Q: What does GGA-PBEsol give for the band of the O-H stretch of hydrogen-bonded OH bonded to Si (one mode per cell) at the reacting site after the step O-H* + HfCp2Cl2 → O-Hf(C5H5)2Cl* + HCl on α-cristobalite SiO2(101) with 4.9 single silanols per nm² (1.6 nm² cell) (remark: such values missed their lab check in r2SCAN+rVV10; the product may have lower forms)?
A: The harmonic wavenumber is 3367 cm-1.